{"compound": "SiH3(NMe2) adsorbed on graphite(0001)", "system": "coverage 0.77 per nm², intact", "method": "r²SCAN+rVV10", "shortest non-bonded adsorbate Si to surface C distance [angstrom]": 3.48}